When tetragonal (P42/nmc) HfO2 with Si on 12.5% of the cation sites, with the dopants filling adjacent cation planes in turn, normal to the polar phase's b axis (stress-free, Hf28Si4O64 cell) is calculated with r²SCAN+rVV10, the effective coordination number of Si is 4.0, the mean bond length of Si is 1.666 Å, the effective coordination number of Hf is 6.8, the mean bond length of Hf is 2.142 Å, the effective coordination number of O is 2.8 and the mean bond length of O is 2.015 Å.
When Si-substituted Pbca HfO₂ (antipolar orthorhombic), Si/(all cations) = 6.25% (clamped to the polar phase's (001) plane at -2% biaxial strain, in its own lowest orientation, one quasi-random Hf30Si2O64 cell) is calculated with r²SCAN+rVV10, the effective coordination number of Si is 4.7, the mean bond length of Si is 1.760 Å, the effective coordination number of Hf is 6.8, the mean bond length of Hf is 2.121 Å, the effective coordination number of O is 3.2 and the mean bond length of O is 2.079 Å.
When silicon-doped HfO₂ in the polar Pca2_1 phase, Si on 6.25% of cation sites (stress-free, one quasi-random Hf30Si2O64 cell) is calculated with r²SCAN+rVV10, the effective coordination number of Si is 5.3, the mean bond length of Si is 1.798 Å, the effective coordination number of Hf is 6.4, the mean bond length of Hf is 2.115 Å, the effective coordination number of O is 3.1 and the mean bond length of O is 2.080 Å.
When the tetragonal polymorph of ZrO₂ (P42/nmc) with silicon replacing 6.25% of the host cations (clamped to the polar phase's (001) plane at 0% biaxial strain, in its own lowest orientation, one quasi-random Zr30Si2O64 cell) is calculated with r²SCAN+rVV10 (remark: the tetragonal cell is distorted, and is tetragonal only on average), the effective coordination number of Si is 4.0, the mean bond length of Si is 1.669 Å, the effective coordination number of Zr is 6.3, the mean bond length of Zr is 2.133 Å, the effective coordination number of O is 2.9 and the mean bond length of O is 2.075 Å.
We ran r²SCAN+rVV10 on the P21/c monoclinic phase of Hf₀.₅Zr₀.₅O₂ with Si dopants occupying 6.25% of cation sites (clamped to the polar phase's (001) plane at -2% biaxial strain, in its own lowest orientation, one quasi-random Hf15Zr15Si2O64 cell) (remark: the monoclinic phase is strongly distorted) and found that its effective coordination number of Si is 4.7, its mean bond length of Si is 1.734 Å, its effective coordination number of Hf is 6.4, its mean bond length of Hf is 2.108 Å, its effective coordination number of Zr is 6.4 and its mean bond length of Zr is 2.119 Å.
When polar orthorhombic (Pca2_1) ZrO₂, Si on 3.12% of cation sites, uncompensated O vacancies on 3.12% of O sites (stress-free, one quasi-random Zr31SiO62 cell) is calculated with r²SCAN+rVV10, the effective coordination number of Si is 5.5, the mean bond length of Si is 1.810 Å, the effective coordination number of Zr is 6.4, the mean bond length of Zr is 2.141 Å, the effective coordination number of O is 3.3 and the mean bond length of O is 2.118 Å.
We ran r²SCAN+rVV10 on tetragonal ZrO₂ (P42/nmc) with Si on 12.5% of cation sites in a layer-by-layer filling of adjacent cation planes normal to the polar phase's c axis (stress-free, Zr28Si4O64 cell) and found that its effective coordination number of Si is 4.0, its mean bond length of Si is 1.664 Å, its effective coordination number of Zr is 6.5, its mean bond length of Zr is 2.140 Å, its effective coordination number of O is 2.7 and its mean bond length of O is 2.015 Å.